Simulation summary

* PbZn4S3Se2 (space group I4mm, #107): PBEsol volume 20.1 Å³ per atom
* BaAl2GeO6 (space group R-3): PBEsol elastic constant C33 210.3 GPa, elastic constant C44 23.97 GPa, Poisson's ratio (Hill average) 0.289